Task: estimate the DFT-r2SCAN result for an O atom (neighbours Zn at 1.93 Å (which has 4 O), Zn at 1.98 Å (4 O), Zn at 2.00 Å (4 O), In at 2.11 Å (5 O); 2.29 Å from the defect) at an O vacancy (charge +2; the missing O was bonded to 1 Ga and 3 Zn; nearest metals Ga at 1.8 Å, Zn at 2.0 Å, Zn at 2.2 Å, Zn at 2.7 Å and In at 3.6 Å) in amorphous In-Ga-Zn oxide (In:Ga:Zn = 2:1:2) (remark: not checked against measurements; a learned potential made the glass; without the cell's charged background, about 0.2 eV higher per unit of positive charge; with the core hole its sign may differ).
Answer: initial-state ΔBE(O 1s) vs. the O mean in the defect-free film 0.38 eV and O 1s BE shift (initial state only, same atom, defective minus pristine) 0.70 eV

Task: estimate the DFT-r2SCAN result for the Σ19 (331)[1-10] symmetric tilt grain boundary in diamond-cubic Si (remark: not checked against measurements).
Answer: grain boundary energy per unit area 0.342 J m-2 and GB excess volume per unit area 0.04 Å

Task: estimate the ωB97M-V without VV10//ωB97X-D3(BJ) result for gaseous TaCl4(NSi2H6) (name: tetrachloro(disilylamido)tantalum) (remark: not checked against measurements).
Answer: rotationally averaged electronic polarisability in the static limit 23.5 Å^3

Q: What does LAK on r²SCAN geometries give for C-doped SiGe (F-43m, 7.3×10²⁰ cm⁻³, 3.12% of Si sites substituted) (ordered alloy, periodic dopants in charge state q = 0, undoped lattice parameters from r2SCAN, w/o SOC) (remark: not checked against measurements)?
A: The calculated undoped host band gap is 1.112 eV.

Q: What does DFT (LDA) give for hafnium-doped wurtzite Al0.67Sc0.33N (6.25% of the cation sites) with 2.08% compensating cation vacancies (σ = 0, monodomain, single SQS configuration, Al28Sc16Hf3N48) (remark: the same calculation in r2SCAN+rVV10 missed its lab check)?
A: The piezo coefficient d33 is 45.8 pm/V, the piezo coefficient d31 is -15.9 pm/V, the piezo coefficient d15 is -2.0 pm/V and the d33,f of a substrate-clamped film along the c axis is 19.07 pm/V.

Task: estimate the PBE0-D3(BJ)/SMD//B3LYP-D4 with no outer waters result for the aqueous conversion of [Cu(C6H12NO4)(H2O)] (roughly tetrahedral, singlet, ligand bound by 1 alcohol OH, 1 amine N and 1 carboxyl O, protonated at alcohol O and coordinated alcohol O) to [Cu(C6H12NO4)] (seesaw, singlet, ligand bound by 2 alcohol OH, 1 amine N and 1 carboxyl O, protonated at coordinated alcohol O ×2) (balanced by liquid water; ligand, in any protonation state: bicinate) (remark: not checked against measurements).
Answer: standard Gibbs free energy change at 25 °C 17.6 kJ/mol

Q: What does RPBE//r²SCAN+rVV10 give for the reaction Br* + H* → HBr(g) (recombinative desorption) at two neighbouring rebonded atoms at a step's foot (Si-Br and Ge-H) on otherwise Cl-covered Si(001)-2×1 with rebonded SB steps (4.73 nm² cell) (remark: r2SCAN+rVV10 missed its lab check on barriers; the saddle may be that of another motion)?
A: The activation energy barrier (Ea) is 2.06 eV, the backward barrier from the adsorbed products is 0.06 eV and the overall kinetic barrier for reaction and desorption (largest cumulative climb between any state and a later one) is 2.34 eV.

Task: estimate the rev-vdW-DF2 result for a bilayer of PtSSe (S-Pt-Se from the bottom) on H-MoTe2 in AbA BcA stacking (sites lettered from the bottom, anions in capitals, strained to a common lattice) (remark: not checked against measurements).
Answer: VBM relative to the vacuum level above -4.903 eV and E_CBM − E_vac (top side) -4.331 eV